DFT results

1. all-amorphous Al2O3-on-InGaZnO4 stack, Al atom (bonded to 6 O at 1.88 to 2.20 Å; 0.6 Å into the amorphous Al2O3 from the interface) in a stack: r2SCAN ΔSCF on HSE06 geometries (remark: atoms' shifts narrowly missed their lab check; one small model of the interface; the frozen core made Al's shifts 12% off in test molecules) aluminum 2p binding energy minus its average over the interior of the amorphous Al2O3 layer 0.47 eV
2. isolated neutral Be–Ga diatomic system, lowest electronic state found, relative to the separated-atom limit: scalar-relativistic CCSD(T) (remark: not checked against measurements) two-body interaction energy at 0.35 Å separation 709.0 eV, two-body interaction energy at 0.4 Å separation 515.4 eV, two-body interaction energy at 0.45 Å separation 383.6 eV, two-body interaction energy at 0.5 Å separation 287.6 eV, two-body interaction energy at 0.6 Å separation 163.4 eV, two-body interaction energy at 0.7 Å separation 96.24 eV
3. Mn solutes at the coherent Σ3 (112) twin, tilt axis [1-10], in bcc Mo, sitting substitutionally on Mo positions, solute excess counted as 2.74 solute atoms per nm²: PBEsol + Landauer transport (remark: the same calculation in r2SCAN missed its lab check on pure metals' clean boundaries; the functionals differ widely on the added resistance; what a magnetic solute adds depends strongly on the functional; the functionals differ on the solute's moment; may not be converged) added area-specific resistance vs. the undoped boundary 0.067 fΩ m², resistance–area product (RA) 0.716 fΩ m², average electron reflection coefficient 47.0 %, Landauer conductance divided by cross-sectional area 0.6564 ×10¹⁵ S/m²
4. amorphous oxide with a metal composition of In:Ga:Zn = 1:2:1, interstitial H (charge 0; as H on metal; nearest metals Zn at 1.8 Å, Ga at 2.5 Å, Ga at 2.9 Å, Ga at 3.0 Å and Ga at 3.1 Å): r2SCAN (remark: not checked against measurements; a learned potential made the glass; this form is never the stable one in HSE06) RMS field spread σ_B of the whole In, Ga and H EPR hyperfine pattern about its center of gravity 20.3 mT, standard deviation of the full EPR spectrum due to In, Ga and H hyperfine splittings excluding the largest-contributing nucleus 3.5 mT, spin participation ratio (as a fraction of a cell of about 170 atoms) 0.027
5. diffusion of the Sc vacancy along the coincidence interface of Al3Sc(111) with Ru(0001), matched at 3:13 surface cells, rotated by 16.1°, Ru strained by 2.7% and 2.7%: PBEsol (remark: the same calculation in r2SCAN missed its lab check; an idealized interface) energy of the defect at the boundary minus that of the same defect in bulk Al3Sc -0.67 eV
6. S in place of Al at the RuAl(110) / TaN(0001) (WC-type, Ta-terminated) coincidence interface, one solute atom per 1.51 nm², with TaN strained 1.6% and -0.5% to fit a 6:10 surface-cell match at 24.7° rotation: RPBE (remark: the same calculation in r2SCAN missed its lab check; an idealized interface, with no sites tried inside the TaN; the conductor would break within itself first) Δ(2γ_int) per solute atom in the Rice-Wang model, solute on the RuAl fracture surface (negative = embrittling) -0.36 eV
7. polar orthorhombic (Pca21) HfO2 with Dy on 6.25% of the cation sites and compensating vacancies on 1.56% of the O sites, stress-free, one Hf30Dy2O63 SQS, monodomain, 1 = long axis, 3 = polarization direction with fluorite as the nonpolar reference: r2SCAN+rVV10 (remark: not checked against measurements) d33 piezoelectric coefficient -2.2 pm/V, d31 piezoelectric coefficient -2.0 pm/V, d32 piezoelectric coefficient -2.1 pm/V, d15 piezoelectric coefficient -2.2 pm/V, d24 piezoelectric coefficient 6.6 pm/V, clamped-film piezoelectric coefficient d33,f along c -3.54 pm/V
8. bare (-111)-oriented monoclinic HfO2 surface, one impact of a neutral 35 eV Ar atom, 0° off-normal, 0 K slab, initial line of flight 0.80 Å from O (z = 1.2 Å) and 1.59 Å from Hf (z = 1.2 Å), depth z positive into the slab from the outermost host atom: r2SCAN molecular dynamics (remark: one trajectory, not a mean) E_kin of the slab at 337.8 fs 10.21 eV
9. reaction Rh(acac)(CO)2* → Rh(CO)2* + acac* on Rh(111) precovered with 10.2 O per nm², 1.57 nm² cell, acac: acetylacetonate: harmonic transition-state theory on r2SCAN+rVV10//rev-vdW-DF2 (remark: the same calculation in rev-vdW-DF2 missed its lab check on clean surfaces' barriers; a lower path may have been missed; any barrier to entering the layer is left out; the slab's lower magnetic state isn't used; may be too fast, as any rise to the separated fragments isn't counted) decadic logarithm of the reactive sticking coefficient at 300 °C in the absence of blocking by the layer 0.0
10. InGaZnO4 in the amorphous phase, O atom (bonded to 2 Ga and 1 Zn; 3.09 Å from the defect) at an O vacancy (charge +2; the missing O was bonded to 2 Ga and 1 Zn; nearest metals Zn at 1.6 Å, Ga at 2.3 Å, Ga at 2.3 Å, Ga at 2.6 Å and Ga at 3.2 Å): r2SCAN (remark: not checked against measurements; a learned potential made the glass; without the cell's charged background, about 0.2 eV higher per unit of positive charge; with the core hole its sign may differ) initial-state O 1s core-level binding energy shift relative to the O average in the defect-free film 0.01 eV, O 1s binding energy shift in the initial-state approximation, relative to the same atom without the defect -0.08 eV
11. aluminum nitride, Mg_Al center, charge 0, spin 1/2, about C3v symmetry, nucleus: Al with 4 N at 1.89 to 1.90 Å, 2.87 Å from the atom with the most spin: PBEsol on HSE06 geometries (remark: rough, as it's sensitive to the k-mesh; the isotropic part lacks core polarization) ²⁷Al isotropic hyperfine coupling constant 3.39 MHz, ²⁷Al dipolar hyperfine coupling b (A_∥ = a_iso + 2b) 0.34 MHz
12. amorphous oxide with a metal composition of In:Ga:Zn = 2:1:2, In atom (bonded to 6 O; 3.28 Å from the defect) at an O vacancy (charge +2; the missing O was bonded to 3 In and 1 Zn; nearest metals In at 2.1 Å, Zn at 2.1 Å, In at 2.3 Å, In at 2.7 Å and In at 3.3 Å): r2SCAN (remark: not checked against measurements; a learned potential made the glass; without the cell's charged background, about 0.2 eV higher per unit of positive charge; with the core hole its sign may differ) initial-state In 1s core-level binding energy shift relative to the In average in the defect-free film 0.18 eV, In 1s binding energy shift in the initial-state approximation, relative to the same atom without the defect 0.15 eV
13. isolated neutral P–Rb diatomic system, lowest state found, impact parameter b = 0, vs. E_cm: scalar-relativistic ωB97M-V (remark: not checked against measurements) r_min at 1 eV 2.149 Å, r_min at 3 eV 1.900 Å, r_min at 10 eV 1.603 Å, r_min at 30 eV 1.335 Å, r_min at 100 eV 1.041 Å, r_min at 300 eV 0.760 Å
14. gas-phase reaction CCl2I⁻ → CCl2⁻ + I: ωB97M-V//ωB97X-D3(BJ) (remark: not checked against measurements) dissociation energy D_0 2.13 eV
15. cyclo[CH2CH2CH2CHCH] adsorbed on N-terminated ε-TaN(10-11): rev-vdW-DF2 (remark: this method missed its lab check on binding energies) harmonic Gibbs free energy of adsorption at 10 Pa and 200 °C -0.67 eV, harmonic Gibbs free energy of adsorption at 10 Pa and 300 °C -0.39 eV, harmonic Gibbs free energy of adsorption at 10 Pa and 400 °C -0.11 eV
16. Al3Zr (I4/mmm), antisite disorder, D023 structure, long-range order parameter 0.49, where 1 is ordered and 0 random: LDA on PBEsol geometries (remark: a cell changed shape, which a film might not allow) N(E_F) 0.50 states/(eV atom), ΔE per atom with respect to the ideal crystal 0.250 eV/atom
17. amorphous oxide with a metal composition of In:Ga:Zn = 2:2:1, O atom (bonded to 3 Ga; 3.74 Å from the defect) at interstitial H (charge +1; as a hydroxyl; nearest metals Ga at 2.4 Å, In at 2.5 Å, Ga at 2.5 Å, Zn at 2.6 Å and Ga at 2.9 Å): HSE06 on r2SCAN geometries (remark: such values missed their lab check; a learned potential made the glass) NQCC C_Q for ¹⁷O 4.25 MHz
18. CHCCCHCHC* → CCHCHC* + CHC* on Ir(211) precovered with 5.5 O atoms/nm², lateral cell area: 1.09 nm²: harmonic transition-state theory on RPBE//rev-vdW-DF2 (remark: the barrier may be far too high, as the top wasn't joined to the reactant; no saddle, as the path falls straight to the products) log10 k_f(200 °C) in s⁻¹ -1.6, log10 k_f(300 °C) in s⁻¹ 0.9, log10 k_f(400 °C) in s⁻¹ 2.6, log10 of the reverse rate constant in s⁻¹ at 300 °C, per site at unit coverages -5.3
19. zinc-blende GeSi (F-43m, no. 216), Ta_Ge center: HSE06 lower limit of the stable charge states -1 e
20. WO3(001) (monoclinic, clean surface), ordered monolayer of the alcohol C18H38O (R-OH → RO* + H*, R = octadecyl, H* on a surface anion), surface density 3.69 molecules per nm², 2 in each cell: BEEF-vdW on rev-vdW-DF2 geometries (remark: not checked against measurements; protons moved, so the layer isn't quite the equation's product) ΔE_rxn per molecule (vs uncoated surface + gas, negative if favourable) -2.01 eV
21. gaseous InHF2, name: difluorohydridoindium: ωB97X-D3(BJ) mode 1 harmonic frequency (6 modes sorted low to high) 156 cm^-1, mode 2 harmonic frequency (6 modes sorted low to high) 410 cm^-1, mode 3 harmonic frequency (6 modes sorted low to high) 412 cm^-1, mode 4 harmonic frequency (6 modes sorted low to high) 614 cm^-1, mode 5 harmonic frequency (6 modes sorted low to high) 614 cm^-1, mode 6 harmonic frequency (6 modes sorted low to high) 1981 cm^-1
22. P in place of Co at the Σ = 5 (310) symmetric tilt grain boundary (tilt axis [001]) in fluorite CoSi2, solute at the most compressed Co site of the GB, 1 atom per 0.89 nm²: r2SCAN (remark: not checked against measurements) segregation energy relative to a substitutional site in bulk CoSi2 (negative = favorable segregation) 0.99 eV
23. hydroxylated β-Ga2O3(010) surface (5.8 terminal OH nm⁻², 5.8 bridging OH nm⁻²), reaction O-GaMe2* → O-Ga(CH2)* + CH4 (hydrogen transfer between ligands; following O-H* + GaMe3 → O-GaMe2* + CH4; the grafted Ga is bonded to one O and one OH of the surface), lateral cell area of 1.37 nm²: r2SCAN+rVV10 (remark: not checked against measurements; other bonds change too) reaction energy with products at infinite separation 0.23 eV, surface reaction energy excluding product desorption 0.12 eV, desorption energy E_des (gaseous product) 0.11 eV
24. the reaction Ni(iPr-dad)2(g) + 2 SiH4(g) → NiSi2(s) + 4 CH3CN(g) + 4 C2H4(g) + 6 H2(g), iPr-dad: 1,4-diisopropyl-1,4-diazabutadiene: RPBE//rev-vdW-DF2 (remark: this method missed its lab check, putting depositions too far uphill) reaction energy (electronic) 3.20 eV, reaction Gibbs energy at 200 °C with all gaseous species at partial pressures of 1 bar -5.96 eV, reaction Gibbs energy at 300 °C with all gaseous species at partial pressures of 1 bar -7.62 eV, reaction Gibbs energy at 400 °C with all gaseous species at partial pressures of 1 bar -9.28 eV
25. interstitial F in amorphous In-Ga-Zn oxide (In:Ga:Zn = 4:1:1), at a site where it rests at charge -1 as a fluoride ion, with F bonded to Zn at 2.00 Å, Ga at 2.04 Å, Fermi level at the conduction band minimum, against ½F2: HSE06 (remark: a learned potential made the glass; not checked against measurements; one site in one model) E_form, charge state -1 -2.77 eV
26. SiO2 (amorphous, Si-CH3 coverage 4.1 nm⁻²), C atom (in a molecule with no bond to the surface; bonded to 2 H and 2 C; one of 2 alike) of intact adsorbed BuPO3H2, adsorbed at an areal density of 0.69/nm²: r2SCAN ΔSCF on r2SCAN+rVV10 geometries (remark: its lab check passed, but had no case like this; one small patch, and a learned potential made the glass) C 1s BE (vs. E_vac of the adsorbate-free surface, one-point calibration to experiment) 289.81 eV
27. monoclinic P21/c ZrO2 with 3.12% cation-site Sr doping and 1.56% of O sites vacant for charge compensation, in-plane cell vectors of the polar phase's (001) plane scaled by -2% biaxial strain, own orientation of lowest energy, one special quasi-random Zr31SrO63 cell: LDA (remark: not checked against measurements) energy relative to the polar orthorhombic Pca2_1 film -13.7 meV per formula unit
28. the gas-phase reaction RuOF2 → RuF2 + O: a collision-limit estimate on ωB97M(2)//PBE0-D3(BJ) with Lindemann falloff (remark: not checked against measurements; a ground state's spin is unsure; spin-orbit coupling is treated only roughly; the products need a change of spin) log₁₀ k_ub (s⁻¹), upper bound at T = 300 °C and p(N2) = 100 Pa -27.6
29. gallium nitride, Ga_N center, charge +3, spin 1/2, about Cs symmetry, nucleus: Ga with 3 N at 1.88 to 1.93 Å and 1 Ga at 2.38 Å, 2.38 Å from the atom with the most spin: DD-PBE0 on HSE06 geometries (remark: this charge is never the stable one; the isotropic part lacks core polarization) Fermi contact term for ⁶⁹Ga 105 MHz, Ga-69 dipolar hyperfine constant A_dip (A∥ = A_iso + 2A_dip) 44.6 MHz
30. rutile tin dioxide (P4_2/mnm, no. 136), W_i center: r2SCAN with HSE06 band edges (remark: a lower state may be missing; spin-orbit coupling matters here, and is left out; less sure for a partly filled d or f shell; an unsure finite-size correction; the host's gap may be too narrow) charge-state transition level (4+/3+) referenced to the VBM 2.06 eV, charge-state transition level (4+/3+) under the CBM 0.79 eV
31. the gas-phase reaction WBr4 + SiH4 → WHBr3 + SiH3Br: transition-state theory on r2SCAN-D4//PBE0-D3(BJ) (remark: not checked against measurements; oxidative addition wasn't searched) decadic logarithm of the rate per molecule (s⁻¹) at T = 200 °C with 100 Pa of the co-reactant -4.7, decadic logarithm of the rate per molecule (s⁻¹) at T = 300 °C with 100 Pa of the co-reactant -3.2, decadic logarithm of the rate per molecule (s⁻¹) at T = 400 °C with 100 Pa of the co-reactant -2.2
32. diffusion of the interstitial O along the coincidence interface of Al3Sc(111) with Ta-terminated WC-type TaN(0001), 1:4 surface unit cells, twist angle 0°, in-plane strain in TaN of -1.6% and -1.6%: PBEsol (remark: the same calculation in r2SCAN missed its lab check; an idealized interface) energy of the defect at the boundary minus that of the same defect in bulk Al3Sc -0.18 eV